Simulation summary

| Compound | Theory | Valence offset (film less substrate) [eV] | Conduction offset (film less substrate) [eV] |
|---|---|---|---|
| P42/mnm SnO2(110)/R-3m SrNiF6(10-10) heterointerface | r2SCAN+rVV10 with HSE06 band edges | 2.27 | 1.29 |
| Fm-3m LiF(100)/Pa-3 PtP2(100) heterointerface | r2SCAN+rVV10 with HSE06 band edges | -3.61 | 6.48 |
| Pm-3m RbCaF3(100)/Imma Zn2SnO4(001) [spinel (100)] heterointerface | r2SCAN+rVV10 with HSE06 band edges | -3.50 | 2.40 |
| P21/m ZrSe3(001)/R-3c IrF3(01-12) heterointerface | r2SCAN+rVV10 with HSE06 band edges | 0.0339 | -2.25 |
| Fm-3m CaSe(100) on Fd-3m ZnCr2O4(100) | r2SCAN+rVV10 with HSE06 band edges | 1.46 | 0.0525 |
| P-3m1 Ba5Ta4O15(0001)/Fm-3m PbS(100) heterointerface | r2SCAN+rVV10 with HSE06 band edges | -2.84 | 1.06 |
| F-43m GaAs(111)A/P21/m Zn3Mo2O9(001) heterointerface, lattice match 2 | r2SCAN+rVV10 with HSE06 band edges | 3.06 | -0.0385 |
| F-43m AlAs(110)/Ia-3 Lu2O3(110) heterointerface | r2SCAN+rVV10 with HSE06 band edges | 2.29 | -1.45 |
| Fm-3m Li2S(111) on Fm-3m Rb2TeCl6(111) | r2SCAN+rVV10 with HSE06 band edges | 1.49 | 2.74 |
| Fm-3m RbI(100) on Pnma BaI2(100) | r2SCAN+rVV10 with HSE06 band edges | -0.0620 | 0.647 |
| F-43m SiGe(110)/P-4m2 AlGaAs2(100) [zincblende (110)] heterointerface | r2SCAN+rVV10 with HSE06 band edges | 0.627 | -0.115 |
| P63/mmc CuScO2(10-10) on R-3m AgScO2(0001) | r2SCAN+rVV10 with HSE06 band edges | -1.70 | -1.57 |
| Fm-3m BaS(100)/R-3m TlSbTe2(10-14) heterointerface | r2SCAN+rVV10 with HSE06 band edges | -2.02 | 0.934 |
| Fm-3m SrO(100)/P42/nmc HfO2(100) heterointerface, lattice match 3 | r2SCAN+rVV10 with HSE06 band edges | 0.384 | -1.15 |
| P31c Si3N4(10-10)/I-42d CuGaS2(101) heterointerface | r2SCAN+rVV10 with HSE06 band edges | -1.03 | 2.93 |
| Fd-3m MgAl2O4(111)/Fm-3m Li2O(111) heterointerface | r2SCAN+rVV10 with HSE06 band edges | -0.639 | -0.0356 |